Computed values

Formula & Symmetry & Case & Functional & Remark & Result \\
\hline
B-tantala & - & palladium in an interstitial position & r2SCAN with HSE06 band edges & a lower state may be missing; less sure for a partly filled d or f shell; a charge may not be stable; the host's gap is unsure & (+/2+) CTL above the VBM 2.67 eV; (+/2+) CTL below the CBM 2.08 eV; (0/+) CTL above the VBM 2.84 eV; (0/+) CTL below the CBM 1.90 eV \\
cleavage of hydrogen from surface-bound CH$_2$CH, with CH$_2$C and H both staying adsorbed, on Al$_3$Ta(110) terminated by aluminum & - & - & harmonic transition-state theory on r2SCAN+rVV10//rev-vdW-DF2 & the same calculation in rev-vdW-DF2 missed its lab check on barriers & log₁₀ of the forward rate constant k$_f$ (s⁻¹) at 200 °C 5.8; log₁₀ of the forward rate constant k$_f$ (s⁻¹) at 300 °C 7.0; log₁₀ of the forward rate constant k$_f$ (s⁻¹) at 400 °C 7.9; log10 of the reverse rate constant in s⁻¹ at 300 °C, per site at unit coverages 10.1 \\
TiO$_2$ in the rutile structure with Al on 2 of the Ti sites and 1 O site left vacant in 16 formula units & - & lowest arrangement found, (100) film at 0% biaxial strain, space group Fmm2, the ideal rutile cell's axes & PBEsol on r2SCAN+rVV10 geometries & not checked against measurements; functionals give different space groups & site-averaged aa component of the Al Born effective charge tensor 3.92 e; average Born effective charge of Al along the b axis 3.92 e; mean Z*$_{cc}$(Al) 3.47 e; site-averaged aa component of the Ti Born effective charge tensor 5.50 e; average Born effective charge of Ti along the b axis 5.50 e; mean Z*$_{cc}$(Ti) 7.13 e \\
the aqueous cleavage of the Ti-O bond of Ti(OH)3-OSi(OH)3 (a cluster model of a silicate of Ti) by H2O2 (keeping its O-O bond) & - & 3 further explicit waters, etchant at 1 mol/L, a path on which the metal first binds the new group & ωB97M-V/SMD//B3LYP-D4 & this method missed its lab check; a lower path may exist; the metal has fewer neighbors than in many solids, so may react far more easily than its film; the metal may hold too few waters; ωB97M-V's barriers on metals are below measured ones; forms with a further bridge, which can be much lower, were left out & overall free-energy barrier ΔG‡ (25 °C, largest climb from the reactants or any earlier minimum) 44.3 kJ mol⁻¹; log10 of the pseudo-first-order Eyring rate constant per bond in s⁻¹ at 25 °C and 1 mol/L etchant 5.0 \\
underdense amorphous InGaZnO$_4$ of density 4.75 g/cm³ & - & O atom (bonded to 2 In, 1 Ga and 1 Zn; 3.05 Å from the defect) at an O vacancy holding one H (charge -1; as H on metal; the missing O was bonded to 2 In and 1 Ga; nearest metals Ga at 1.7 Å, In at 2.6 Å, Ga at 3.2 Å, Zn at 3.3 Å and In at 3.5 Å) & HSE06 on r2SCAN geometries & such values missed their lab check; a learned potential made the glass; it may ionize in a larger cell; metals trap two of the electrons, and in HSE06 such forms are almost never as stable as charge +1 & ¹⁷O C_Q -2.02 MHz \\
CH$_3$CH(CH$_3$)CH$_3$(a) → CH$_3$C(CH$_3$)CH$_3$(a) + H(a) on the Ru(0001) facet & - & - & RPBE//rev-vdW-DF2 & - & apparent activation barrier, referenced to the gas-phase reactant 1.52 eV \\
Mo((CH3)3CN)2(N(CH3)2)2 adsorbed on Mo(110) precovered with 1.1 (CH3)3CN per nm² & - & 1.75 nm² cell & r2SCAN+rVV10//rev-vdW-DF2 & the same calculation in rev-vdW-DF2 missed its lab check on clean surfaces; an adsorbed state may be short-lived & adsorption energy E$_{ads}$ (negative = bound) -4.85 eV; adsorption energy difference from the bare surface (positive if weaker) 0.42 eV \\
iridium & Fm-3m, no. 225 & randomly distributed B interstitials, N$_{defects}$/N$_{sites}$ = 5.8/100 & LDA on PBEsol geometries & - & DOS at E$_F$ 0.92 states/(eV atom) \\
amorphous GaZnO_x (Ga/Zn = 1/5) & - & Zn atom (bonded to 4 O; 3.69 Å from the defect) at interstitial H (charge -1; as a hydroxyl; nearest metals Zn at 2.5 Å, Zn at 2.6 Å, Zn at 2.7 Å, Zn at 3.0 Å and Zn at 3.0 Å) & r²SCAN & not checked against measurements; a learned potential made the glass; it may ionize in a larger cell; metals trap two of the electrons, and in HSE06 such forms are almost never as stable as charge +1; without the cell's charged background, about 0.2 eV higher per unit of positive charge; with the core hole its sign may differ & initial-state ΔBE(Zn 1s) vs. the Zn mean in the defect-free film 0.01 eV; ΔE$_B$(Zn 1s, initial state) with respect to the same site in the defect-free cell 0.03 eV \\
amorphous SiO2 with 4.1 Si-CH3 per nm² & - & reaction HfCp(NMe2)3 → Hf(C5H5)(NMe2)2* + NMe2* (opening one of the surface's Si-O bonds; HfCp(NMe2)3 = (cyclopentadienyl)tris(dimethylamido)hafnium), 1.45 nm² cell, gas at 10 Pa & transition-state theory on optB88-vdW//r2SCAN+rVV10 & r2SCAN+rVV10 missed its lab check on sticking probabilities; an unconfirmed saddle; may include the release of crowding strain; one patch of a glass that a learned potential made; the product can fall back, so it assumes a further step that takes 1 s; the slab may have a lower form; with estimated vibrations & log10 of the site-normalized net reaction rate in s⁻¹ at 150 °C, with competing channels neglected -9.2; log10 of the site-normalized net reaction rate in s⁻¹ at 250 °C, with competing channels neglected -10.5; log10 of the site-normalized net reaction rate in s⁻¹ at 350 °C, with competing channels neglected -11.3; log10 of the site-normalized net reaction rate in s⁻¹ at 450 °C, with competing channels neglected -11.9 \\
amorphous HfO2 with 6.7 OH per nm² & - & reaction Hf(NMe2)4 → HfC8H24N4(H)* (in which the surface's O-H bond parts, with what it took from the surface in brackets; Hf(NMe2)4 = tetrakis(dimethylamido)hafnium) at a full inhibitor layer of hexanethiol (bound by HexSH + OH* → C6H13S* + H2O; 4.2 per nm²), less one molecule per cell,, 1.19 nm² cell, gas at 10 Pa & transition-state theory on r2SCAN+rVV10 & not checked against measurements; from a constrained structure, not a true saddle; one patch of a glass that a learned potential made; the product can fall back, so it assumes a further step that takes 1 s; the reference layer relaxed to a lower form; the top may be a constrained point on the way into the layer; with estimated vibrations & log10 of the site-normalized net reaction rate in s⁻¹ at 150 °C, with competing channels neglected -9.7; log10 of the site-normalized net reaction rate in s⁻¹ at 250 °C, with competing channels neglected -11.8; log10 of the site-normalized net reaction rate in s⁻¹ at 350 °C, with competing channels neglected -13.3 \\
CH$_3$CHCH adsorbate on the Al/Ni-terminated NiAl(110) facet & - & - & r2SCAN+rVV10//rev-vdW-DF2 & the same calculation in rev-vdW-DF2 missed its lab check & formation energy relative to CH$_4$(g) and H$_2$(g) 2.98 eV \\
surface-bound BH on the (211) facet of rhodium & - & in-plane cell area 1.07 nm² & rev-vdW-DF2 & - & work function for an areal density of 20.6 adsorbates per nm² 5.00 eV; mean Bader partial charge summed over each adsorbate, at 20.6 adsorbates per square nanometer 0.13 e; work function for an areal density of 22.5 adsorbates per nm² 4.80 eV; mean Bader partial charge summed over each adsorbate, at 22.5 adsorbates per square nanometer 0.11 e \\
slab model of the tetragonal ZrO$_2$ (001) surface (P42/nmc, free-standing, 6 cation layers) & - & orientation given for a 3.6 × 3.6 × 5.2 Å bulk cell, top and bottom each with 1 × (O exchanged for 2 F) per 26 Å² & r2SCAN+rVV10 & not checked against measurements; the film left that phase as it relaxed, and what it became depends on the search & cation layer 1 effective coordination number (layers numbered from the surface, mean of top and bottom) 6.0; cation layer 2 effective coordination number (layers numbered from the surface, mean of top and bottom) 6.6; cation layer 3 effective coordination number (layers numbered from the surface, mean of top and bottom) 6.7 \\
wurtzite Al$_{0.67}$Sc$_{0.33}$N alloyed with La at 8.33% of the cation sites & - & (0001) film, biaxial strain ε = +2%, one Al$_{28}$Sc$_{16}$La$_4$N$_{48}$ quasirandom cell, lowest-lying unconstrained +P to −P path found, 48 f.u. & GGA-PBEsol & not checked against measurements & switching barrier E$_b$ 43.4 meV per formula unit \\
calcium and silicon co-doped AlN, hexagonal BN-like polymorph with planarity enforced, 8.33% and 8.33% of cation sites respectively & - & pinned to the wurtzite polymorph's (0001) surface mesh, biaxial in-plane strain of -3%, cation disorder from a single Al$_{40}$Ca$_4$Si$_4$N$_{48}$ SQS & r2SCAN+rVV10 & not checked against measurements & a 3.047 Å; c-axis lattice parameter 5.487 Å \\
an adlayer of Me-amd on Si-terminated CoSi2(111) & - & 1.12 nm² cell, Me-amd: N,N'-dimethylacetamidinate & r2SCAN+rVV10//rev-vdW-DF2 & not checked against measurements & adsorbate formation energy, averaged over all adsorbates at 0.9/nm², with respect to CH$_4$(g), NH$_3$(g) and H$_2$(g) 3.33 eV; adsorbate formation energy, averaged over all adsorbates at 1.8/nm², with respect to CH$_4$(g), NH$_3$(g) and H$_2$(g) 3.50 eV; adsorbate formation energy, averaged over all adsorbates at 2.7/nm², with respect to CH$_4$(g), NH$_3$(g) and H$_2$(g) 3.66 eV; adsorbate formation energy, averaged over all adsorbates at 3.6/nm², with respect to CH$_4$(g), NH$_3$(g) and H$_2$(g) 4.02 eV \\
SiN:H (amorphous, H content 20 at.%, model Si$_{44}$N$_{62}$H$_{26}$) & - & reaction Si-N + HBr → Si-Br + H-N of one molecule with one Si-N bond, at a typical 1.74 Å bond making Si–N–Si angles of 116° and 126°, target Si bonded to 4 N, leaving N to 3 Si & PBE0-D3(BJ) on r2SCAN+rVV10 geometries & the glass is a bond-switching model; the molecule splits at another bond first & calculated product-state energy gap of the cell at the Gamma point 6.03 eV \\
α-Al2O3 & R-3c & interstitial Cu, charge +1, atom: Al with 6 O at 1.85 to 2.00 Å and 1 Cu at 2.18 Å, 2.2 Å from the defect & HSE06 ΔSCF on r2SCAN geometries & such values missed their lab check, which had only other elements & Al 2p BE shift vs. pristine crystal 0.50 eV \\
Cl-covered Si(100)-p(2×1) with all dimers doubly occupied (one Cl per dimer Si) & - & surface Cl atom (bonded to C of the adsorbate; 0.7 Å below the adsorbate-free surface's top heavy atom) beside reacted 3-hexyne (turned into C6H10Cl (with Cl from the slab, on Si)), adsorbed at a surface density of 0.85 × 10¹⁴ per cm² & r2SCAN on r2SCAN+rVV10 geometries & other products may be lower & Q$_{Bader}$ of Cl (ground state) -0.31 e; Bader charge of Cl with the core hole (hole charge included) 0.15 e \\
β-Si$_3$N$_4$(0001) surface with 6.0 NH$_2$ and 6.0 NH groups per nm² & - & etch step (*N)SiF3 + H2O(g) + H2O(g) → *NH + H2O(g) + SiF3(OH)(g) (H2O breaking the last Si-N back bond, with a second H2O as the proton's relay; once the site has reacted with 2 HF; the site also has a dative bond), surface area of 1.50 nm² per cell & transition-state theory on HSE06-D3(BJ)//r2SCAN+rVV10 & r2SCAN+rVV10 missed its lab check on barriers; a higher saddle may lie on the way; other bonds change too; the reference surface relaxed to a lower form & log10(k/s⁻¹) from the adsorbed state at 25 °C -6.7; log10(k/s⁻¹) from the adsorbed state at 250 °C 0.5; log10(k/s⁻¹) from the adsorbed state at 600 °C 4.2 \\
aluminum & Fm-3m, no. 225 & interstitial N at the 60° dislocation with Burgers vector b = 1/2⟨110⟩, b = 1/2⟨110⟩, line direction ⟨110⟩, slip plane (111), defect spacing of 8.5 Å along the line & GGA-PBEsol & the same calculation in r2SCAN missed its lab check & binding energy to the dislocation (positive = attractive) 0.31 eV \\
pair of neutral Al and Ti atoms in vacuum & - & ΔE = E$_{pair}$ − ΣE_atom, lowest electronic state identified & scalar-relativistic LDA & not checked against measurements & interaction energy ΔE$_{int}$ at 0.15 Å 10015.5 eV; interaction energy ΔE$_{int}$ at 0.2 Å 5724.2 eV; interaction energy ΔE$_{int}$ at 0.25 Å 3605.0 eV; interaction energy ΔE$_{int}$ at 0.3 Å 2460.4 eV; interaction energy ΔE$_{int}$ at 0.35 Å 1720.7 eV; interaction energy ΔE$_{int}$ at 0.4 Å 1202.5 eV \\
pristine (100) surface of TiN & - & reaction [C4H9S]* + ZrCl4 → Cl* + [C4H9S]ZrCl3* at a full inhibitor layer of butanethiol (bound by BuSH → C4H9S* + ½ H2; 5.6 per nm²), less one molecule per cell,, A = 1.78 nm² per cell & optB88-vdW//r2SCAN+rVV10 & not checked against measurements; from a constrained structure, not a true saddle; its electronic state is in doubt; the reference layer relaxed to a lower form & energy barrier with respect to the adsorbed state 1.13 eV \\
amorphous TiO2 with 4.1 OH per nm², carrying the product of Ru(dmbd)(CO)3 → Ru(dmbd)(CO)2* + CO & - & reaction Ru(dmbd)(CO)2* + H2 → Ru(dmbd)(CO)(H2)* + CO, 1.46 nm² cell & r2SCAN+rVV10 & one patch of a glass that a learned potential made & Ru–H separation at the saddle point for the bond that forms 2.35 Å; d$_{TS}$(Ru–C) of the bond cleaved in the reaction 3.68 Å; lower bound on the imaginary frequency of the transition state 65 cm-1 \\
Pca2₁ HfO$_2$ with 6.25% Ta on cation sites and 3.12% N on anion sites & - & fully relaxed, one Hf$_{30}$Ta$_2$O$_{62}$N$_2$ special quasirandom structure (SQS), single-domain, x_1 along the long axis and x_3 along P, with P referenced to fluorite & HSE & not checked against measurements & d$_{33}$ -1.3 pm/V; d$_{31}$ -4.9 pm/V; d$_{32}$ -1.6 pm/V; d$_{15}$ -4.3 pm/V; d$_{24}$ 6.0 pm/V; effective d33,f of a film clamped by its substrate, along c -3.06 pm/V \\
amorphous InGaO_x (In/Ga = 1/5) & - & Ga atom (neighbours O at 1.85, 1.89 and 1.90 Å; H at 1.66 Å; nearest metal Ga at 2.75 Å; 1.66 Å from the defect) at an O vacancy holding one H (charge 0; as H on metal; the missing O was bonded to 3 Ga; nearest metals Ga at 1.8 Å, Ga at 1.9 Å, Ga at 2.2 Å, Ga at 3.3 Å and In at 3.9 Å) & r²SCAN & not checked against measurements; a learned potential made the glass; the structure isn't a minimum in HSE06; this method's Ga and In couplings were 30 to 70% too small in two measured radicals; the isotropic part lacks core polarization; this form is never the stable one in HSE06 & Ga-69 isotropic HFCC 224 MHz; ⁶⁹Ga hyperfine tensor eigenvalue closest to zero 207 MHz; ⁶⁹Ga hyperfine tensor eigenvalue of second-largest magnitude 210 MHz; gallium-69 principal hyperfine parameter A of largest magnitude 255 MHz \\
pair of neutral Ti and As atoms in vacuum & - & collision: head-on, energy: CM frame, electronic state: lowest found & scalar-relativistic Hartree-Fock & not checked against measurements & minimum approach distance at an energy of 3 eV 1.908 Å; minimum approach distance at an energy of 10 eV 1.603 Å; minimum approach distance at an energy of 30 eV 1.322 Å; minimum approach distance at an energy of 100 eV 1.031 Å; minimum approach distance at an energy of 300 eV 0.776 Å; minimum approach distance at an energy of 1000 eV 0.536 Å \\
amorphous In-Ga-Zn oxide (In:Ga:Zn = 1:1:2) & - & O atom (bonded to 2 In and 1 Zn; to 2 In and 2 Zn without the defect; 2.80 Å from the defect) at an O vacancy holding two H (charge 0; as two H on metals; the missing O was bonded to 1 In, 1 Ga and 2 Zn; nearest metals In at 1.9 Å, Zn at 2.4 Å, Zn at 2.4 Å, Ga at 2.7 Å and Zn at 3.4 Å) & HSE06 on r2SCAN geometries & such values missed their lab check; a learned potential made the glass; includes a lasting rearrangement of the glass & ¹⁷O C_Q 3.64 MHz \\
pristine β-Ga$_2$O$_3$(010) & - & reaction Ga(tfac)* + Htfac(g) → Ga(tfac)2* + H* (on O) (tfac = trifluoroacetylacetonate) at a top Ga atom (originally bonded to 3 O), surface area of 1.37 nm² per cell & ωB97M-V//r2SCAN+rVV10 & not checked against measurements; crowded by its periodic images; the surface is metastable, as it has a lower form & energy change on ligand uptake -2.75 eV \\
amorphous In-Ga-Zn oxide (In:Ga:Zn = 1:1:4) & - & O atom (bonded to 1 In and 2 Zn; 3.31 Å from the defect) at interstitial H (charge -1; as a hydroxyl; nearest metals Ga at 2.5 Å, Zn at 2.7 Å, In at 2.8 Å, Ga at 3.4 Å and Zn at 3.6 Å) & r²SCAN & such values missed their lab check; a learned potential made the glass; metals trap two of the electrons, and in HSE06 such forms are almost never as stable as charge +1; includes a lasting rearrangement of the glass & ¹⁷O C_Q 4.08 MHz; asymmetry parameter η of the electric field gradient tensor 0.31 \\
vapor-phase ligand metathesis of SiCl$_4$ with AlH$_3$ giving SiHCl$_3$ and AlH$_2$Cl & - & - & ωB97X-D3(BJ) & - & entropy change at 298 K and 1 bar from the separated reactants to the singlet activated complex of step 1 of 2 -138.3 J/(mol K); zero-point part of the activation enthalpy with respect to the separated reactants in step 1 of the 2-step singlet mechanism 9.1 kJ mol⁻¹ \\